Computed values

Ga vacancy near the SiO2/GaN interface, polar faces, interface 1: Ga-polar GaN(0001) against SiO2, site 5.9 Å into GaN with 4 N neighbours | hybrid DFT (HSE06) (remark: one site in one model; the defect moves or rebonds away from this site; this method missed its lab check) | Fermi level position above the GaN VBM where the stable charge state changes between +2 and 0: 0.87 eV | (+2/0) charge transition level below the CBM of GaN: 2.34 eV | trap energy ET − EV for the +2/0 transition, with respect to the a-SiO2 valence band: 1.88 eV | E_CBM(a-SiO2) − ε(+2/0): 5.59 eV
bare Al(111), Si atom (in SiH3; bonded to 3 H, and to Al of the surface) of the adsorbed product of the step SiH3(NiPr2) → SiH3* + NiPr2*, coverage 0.91 per nm² | PBEsol ΔSCF on r2SCAN+rVV10 geometries (remark: not checked against measurements; the product may have lower forms) | Si 2p3/2 CLS (reference: Si bonded to 3 H and N in SiH3(NiPr2) gas, WF of the adsorbate-free surface added): -2.80 eV
Zn-alloyed rock-salt CaO containing 4 Zn in place of Ca per 16 formula units, single quasirandom supercell with P1 symmetry at zero stress, pseudocubic axes a, b, c from shortest to longest | PBEsol on r2SCAN+rVV10 geometries (remark: not checked against measurements; functionals give different space groups) | mean Ca Born charge Z* parallel to a: 2.41 e | site-averaged b-axis Born effective charge of calcium: 2.40 e | Born effective charge along c averaged over all Ca ions: 2.38 e | mean Zn Born charge Z* parallel to a: 2.33 e | site-averaged b-axis Born effective charge of zinc: 2.33 e | Born effective charge along c averaged over all Zn ions: 2.29 e
amorphous ternary oxide containing indium and zinc in a mole ratio of 1 to 2, Zn atom (neighbours O at 1.97, 2.00 and 2.04 Å; H at 1.67 Å; nearest metal Zn at 2.79 Å; 1.67 Å from the defect) at an O vacancy holding one H (charge +1; as H on metal; the missing O was bonded to 4 Zn; nearest metals Zn at 1.9 Å, Zn at 1.9 Å, Zn at 2.4 Å, Zn at 3.1 Å and Zn at 3.2 Å) | LAK ΔSCF on r2SCAN geometries (remark: not checked against measurements; a learned potential made the glass; without the cell's charged background, about 0.2 eV higher per unit of positive charge) | ΔBE(Zn 2p) relative to the Zn mean in the defect-free film: 0.63 eV
4H-carborundum, Pd_Si, 4H polytype, charge -1, spin 3/2, on the hexagonal site of Si, about C3v symmetry, nucleus: C with 4 Si at 1.87 to 1.90 Å, 4.79 Å from the atom with the most spin, mean of 3 alike | r2SCAN on HSE06 geometries | N↑ − N↓ in the atom's Voronoi cell: 0.019 electrons
gaseous ScH3, name: scandium trihydride | binary-encounter-Bethe (BEB) theory on G0W0 levels//ωB97X-D3(BJ) (remark: not checked against measurements) | k_ion (Maxwellian electrons, kBT = 2 eV): 3.1e-16 m³/s | k_ion (Maxwellian electrons, kBT = 3 eV): 2.3e-15 m³/s | k_ion (Maxwellian electrons, kBT = 5 eV): 1.3e-14 m³/s | k_ion (Maxwellian electrons, kBT = 10 eV): 5.4e-14 m³/s
V-doped Si (Fd-3m, 3.9×10²⁰ cm⁻³, 0.781 at.% substitutional V), neutral dopants arranged periodically, fixed undoped r2SCAN cell, without spin-orbit interaction | LAK on r2SCAN geometries (remark: not checked against measurements; its carriers are neither clearly free nor bound; the valence band edge is ill-defined) | ε̄_d(min) − EV of the V d level in the conduction band, minority spin: 2.39 eV | bottom of the minority-spin V d level in the conduction band above the valence band edge: 1.91 eV | upper edge of the minority-spin vanadium d level in the conduction band above the valence-band maximum: 3.06 eV | minority-spin V d-level occupancy in the CB: 0.0 % | localisation on V of the minority-spin V d level resonant in the conduction band: 32 %
Bi3SbTe6 (R-3m), Li_i, alloy with ordered site occupancies | r2SCAN+rVV10 with HSE06 band edges (remark: a lower state may be missing; this method missed its lab check) | upper limit of the stable charge-state range: 1 e | lower limit of the stable charge states: 0.00 e
homogeneous gas-phase protolytic reaction between ZrCl2F2 and HF producing ZrClF3 and HCl | transition-state theory with Eckart tunneling on ωB97M-V//ωB97X-D3(BJ) (remark: this method missed its lab check on rates; overstated, as the saddle lies below the reactants) | base-10 logarithm of the high-pressure-limit probability of reaction per collision at 100 °C: -2.9 | base-10 logarithm of the high-pressure-limit probability of reaction per collision at 200 °C: -3.1 | base-10 logarithm of the high-pressure-limit probability of reaction per collision at 300 °C: -3.3 | base-10 logarithm of the high-pressure-limit probability of reaction per collision at 400 °C: -3.3
amorphous In-Zn oxide (In:Zn = 1:1), O atom (neighbours In at 2.05 Å (which has 4 O), In at 2.06 Å (5 O), In at 2.15 Å (6 O); 3.3 Å from the defect) at an O vacancy (charge +2; the missing O was bonded to 4 In; nearest metals In at 2.3 Å, In at 2.5 Å, In at 2.7 Å, In at 2.8 Å and Zn at 3.1 Å) | DFT (r2SCAN) (remark: not checked against measurements; a learned potential made the glass; includes a lasting rearrangement of the glass; without the cell's charged background, about 0.2 eV higher per unit of positive charge; with the core hole its sign may differ) | initial-state O 1s core-level binding energy shift relative to the O average in the defect-free film: 0.26 eV | initial-state oxygen 1s core-electron binding energy minus that of the same atom without the defect: 0.49 eV
gaseous ZnEt(vinyl), name: ethyl(vinyl)zinc | binary-encounter-Bethe (BEB) theory on G0W0 levels//ωB97X-D3(BJ) (remark: this method missed its lab check) | peak value of the total electron ionisation cross-section Q_ion: 14.5 Å²
[Ce(C3H3O4)(H2O)7]³⁺ in aqueous solution, tricapped trigonal prismatic, singlet, ligand bound by 2 carboxyl O, protonated at carboxyl O; ligand, in any protonation state: malonate | B3LYP-D4/C-PCM with no outer waters | d(O–H) of the most positively charged hydrogen: 0.979 Å | ZPE: 621.5 kJ mol⁻¹ | CN(Ce): 9